First-principles data

transition-state theory on rev-vdW-DF2//r2SCAN+rVV10 predicts that bis(N,N'-diisopropylacetamidinato)cobalt adsorbed on a full inhibitor layer of (dimethylamino)trimethylsilane (bound by SiMe3(NMe2) + H* → SiC3H9* + C2H7N; 2.8 per nm²) on amorphous SiO2 surface bearing 4.1 OH groups per nm² (1.45 nm² of surface per supercell) (remark: not checked against measurements; one patch of a glass that a learned potential made; the slab has a lower form; with estimated vibrations) has a log10 of the rate coefficient for molecular desorption in s⁻¹ at 150 °C of 12.6.

transition-state theory on r2SCAN+rVV10 gives the reaction CoCp(CO)2 → Co(C5H5)(CO)* + CO* (CoCp(CO)2 = dicarbonyl(cyclopentadienyl)cobalt) at a full inhibitor layer of aniline (bound by aniline → C6H6N* + ½ H2; 5.4 per nm²), less one molecule per cell, on bare copper(111) (lateral cell area 1.48 nm², under 10 Pa of gas) (remark: not checked against measurements; from a constrained structure, not a true saddle; the top may be a constrained point on the way into the layer; with estimated vibrations) a log10 of the frequency factor for reaction of the adsorbed molecule in s⁻¹ at 250 °C of 13.0 and a log10(k/s⁻¹) from the adsorbed state at 250 °C of -8.9.

transition-state theory on rev-vdW-DF2//r2SCAN+rVV10 predicts that tricarbonyl(1,3-cyclohexadiene)ruthenium adsorbed on a full inhibitor layer of aniline (bound by aniline → C6H6N* + ½ H2; 4.5 per nm²), less one molecule per cell, on bare TiN(100) (1.78 nm² cell, gas at 10 Pa) (remark: not checked against measurements; with estimated vibrations) has a log10 of the equilibrium fractional coverage by the intact molecule at 250 °C, ignoring reactions of -10.1.

transition-state theory on optB88-vdW//r2SCAN+rVV10 predicts that the reaction [C11H26NSi]* + HfCp(NMe2)3 → NMe2* + [C11H26NSi]Hf(C5H5)(NMe2)2* (HfCp(NMe2)3 = (cyclopentadienyl)tris(dimethylamido)hafnium) at a full inhibitor layer of (dimethylamino)dimethyl(octyl)silane (bound by SiMe2(nOct)(NMe2) → SiC11H26N* + CH3*; 1.3 per nm²) on bare tungsten(110) (lateral cell area 1.48 nm², under 10 Pa of gas) (remark: not checked against measurements; from a constrained structure, not a true saddle; with estimated vibrations) has a log10(k/s⁻¹) from the adsorbed state at 250 °C of -36.4.

transition-state theory on r2SCAN+rVV10 predicts that (cyclopentadienyl)indium adsorbed on a full inhibitor layer of (dimethylamino)trimethylsilane (bound by SiMe3(NMe2) + H* → SiC3H9* + C2H7N; 2.5 per nm²), less one molecule per cell, on amorphous HfO2 with 6.7 OH per nm² (1.19 nm² cell, gas at 10 Pa) (remark: not checked against measurements; one patch of a glass that a learned potential made; with estimated vibrations) has a log10 of the equilibrium fractional coverage by the intact molecule at 250 °C, ignoring reactions of -5.8.

transition-state theory on rev-vdW-DF2//r2SCAN+rVV10 gives bis(cyclopentadienyl)dihydridomolybdenum adsorbed on amorphous Ta2O5 surface bearing 4.7 OH groups per nm² (lateral cell area 1.27 nm², under 10 Pa of gas) (remark: not checked against measurements; one patch of a glass that a learned potential made; the slab has a lower form) a log10 of the equilibrium fractional coverage by the intact molecule at 250 °C, ignoring reactions of -3.9.

rev-vdW-DF2//r2SCAN+rVV10 predicts that H2 adsorbed on amorphous Al2O3 at 7.2 OH·nm⁻² bearing the O-Ru(C6H6)(chd·H)* species left when Ru(C6H6)(chd) reacts with O-H* and the H goes onto the chd ring (1.11 nm² of surface per supercell) (remark: not checked against measurements; one patch of a glass that a learned potential made; the slab has a lower form) has a molecular adsorption energy (negative if bound) of -0.11 eV.

transition-state theory on r2SCAN+rVV10 predicts that methoxo(methyl)bis(methylcyclopentadienyl)hafnium adsorbed on clean NiAl(110) surface (lateral cell area 0.92 nm², under 10 Pa of gas) (remark: not checked against measurements) has a log10 of the equilibrium fractional coverage by the intact molecule at 250 °C, ignoring reactions of -5.4.